formula & symmetry & theory & result \\
\hline
C17H17NO & P21 & r2SCAN+rVV10 & incompressibility 12 GPa \\
CoSi4 & P3121 & r²SCAN & unscreened Drude plasma energy 2.30 eV; minimum Drude plasma frequency over polarization directions 2.22 eV; lowest plasmon frequency 20.52 eV; solar-weighted absorptance of an optically thick sample 45 %; daylight transmission at 10 nm thickness 13 %; energy width ΔE of the hyperbolic window 0.00 eV \\
Zn11Ba3 & Immm & r²SCAN & cell volume per atom 22.6 A^3/atom \\
Ba4Sc3O10 & I4/mmm & r²SCAN & 11 component of the elastic stiffness tensor in Voigt notation 204 GPa; 12 component of the elastic stiffness tensor in Voigt notation 62.7 GPa; 13 component of the elastic stiffness tensor in Voigt notation 68.1 GPa; 33 component of the elastic stiffness tensor in Voigt notation 195 GPa; 44 component of the elastic stiffness tensor in Voigt notation 33.0 GPa; 66 component of the elastic stiffness tensor in Voigt notation 47.3 GPa \\
Sn12Ni4Y & Im-3 & r²SCAN & ε2^inter(0.5 eV) 111; ε2^inter(0.75 eV) 67; ε2^inter(1 eV) 51; ε2^inter(1.25 eV) 54; ε2^inter(1.5 eV) 42; ε2^inter(2 eV) 33 \\
RbSrMoF6 & Imma & HSE & theoretical Eg 3.59 eV \\
TiHSeBr & R3m & r2SCAN+rVV10 & E_hull 26 meV atom⁻¹; cohesive energy (E_coh) 3.90 eV/atom; calculated density 5.13 g/cm³ \\
HoCr4Al8 & I4/mmm & r²SCAN & EFG tensor eigenvalue Vzz for Cr -3.22 ×10²¹ V/m²; EFG asymmetry parameter η at the Cr site 0.20; absolute value of the nuclear quadrupole coupling constant of chromium 11.7 MHz; position of the highest-frequency peak in the chromium NQR spectrum 5.88 MHz \\
Sn3BaO4 & P-62c & r²SCAN & average Bader volume of Ba 24.1 Å^3; average Bader volume of Sn 24.8 Å^3; average Bader volume of O 14.4 Å^3 \\
HgLiNaO2 & P3m1 & r²SCAN & valence-band hole effective mass within the ab plane 3.9 m0; c-axis hole effective mass 8.3 m0 \\
RuScB2 & Pnma & r²SCAN & mean imaginary part of the interband dielectric function from 800 to 2500 nm 25 \\
Bi3Pd12Mg & P4/mmm & r²SCAN & ε2^inter(0.5 eV) 50; ε2^inter(0.75 eV) 58; ε2^inter(1 eV) 45; ε2^inter(1.25 eV) 39; ε2^inter(1.5 eV) 36; ε2^inter(2 eV) 38 \\
Tl3KCs4Br8 & R-3m & r2SCAN+rVV10 & CBM effective mass 0.54 m0 \\
FeZnCu4Ge2S8 & Amm2 & r²SCAN & modulus of elasticity in shear 35.9 GPa; E-modulus 94.1 GPa; Poisson's ratio 0.31; calculated density 4.37 g/cm³; bulk modulus −V(∂P/∂V) 83.0 GPa; AU 0.92 \\
ZnB2C8N8 & P-3m1 & r2SCAN+rVV10 & EFG tensor eigenvalue Vzz for Zn -0.48 ×10²¹ V/m²; EFG asymmetry parameter η at the Zn site 0.00; absolute value of the nuclear quadrupole coupling constant of zinc 1.42 MHz; position of the highest-frequency peak in the zinc NQR spectrum 0.427 MHz; EFG tensor eigenvalue Vzz for B -0.175 ×10²¹ V/m²; EFG asymmetry parameter η at the B site 0.00 \\
InPdRhY & F-43m & r²SCAN & cell volume per atom 18.6 A^3/atom \\
BiGa2Ba5 & I4/mcm & r²SCAN & 11 component of the elastic stiffness tensor in Voigt notation 40.3 GPa; 12 component of the elastic stiffness tensor in Voigt notation 15.6 GPa; 13 component of the elastic stiffness tensor in Voigt notation 16.0 GPa; 33 component of the elastic stiffness tensor in Voigt notation 28.3 GPa; 44 component of the elastic stiffness tensor in Voigt notation 16.2 GPa; 66 component of the elastic stiffness tensor in Voigt notation 16.9 GPa \\
DyTb2Cs3Te6 & C2/m & r2SCAN+rVV10 & hole mass along the b-axis 0.37 m0; mh* along a 0.37 m0; hole effective mass mh* normal to the (001) plane 2.7 m0 \\
PdCuBaF6 & C2 & r²SCAN & magnetization 0.079 T \\
Al3Ni4Ti & P4/mmm & r²SCAN & 11 component of the elastic stiffness tensor in Voigt notation 311 GPa; 12 component of the elastic stiffness tensor in Voigt notation 73.2 GPa; 13 component of the elastic stiffness tensor in Voigt notation 148 GPa; 33 component of the elastic stiffness tensor in Voigt notation 236 GPa; 44 component of the elastic stiffness tensor in Voigt notation 120 GPa; 66 component of the elastic stiffness tensor in Voigt notation 48.8 GPa \\
Al2SiSe & I-42d & r²SCAN & modulus of elasticity in shear 35.9 GPa; E-modulus 91.0 GPa; Poisson's ratio 0.27; calculated density 2.85 g/cm³; bulk modulus −V(∂P/∂V) 65.5 GPa; AU 0.51 \\
C10H20N6NiO8S2 & P-1 & r2SCAN+rVV10 & absolute value of the nuclear quadrupole coupling constant of sulfur 32.5 MHz; position of the highest-frequency peak in the sulfur NQR spectrum 16.6 MHz \\
ZnAgCsI4 & P21/m & r2SCAN+rVV10 & enthalpy of formation -0.88 eV/atom \\
Sn4PtRhBa2 & Amm2 & r²SCAN & average Bader volume of Ba 28.2 Å^3; average Bader volume of Rh 23.3 Å^3; average Bader volume of Pt 26.7 Å^3; average Bader volume of Sn 27.7 Å^3 \\